Calculated properties

| Compound | Symmetry | Method | Calculated portion of the bandgap spanned by surface states [eV] | Calculated extent of occupied surface states into the band gap [eV] | Calculated extent of unoccupied surface states into the band gap [eV] |
|---|---|---|---|---|---|
| SiO(SO₄) | C2/c, no. 15 | a search for surface states (r²SCAN) | 0.53 | 0.47 | 0.06 |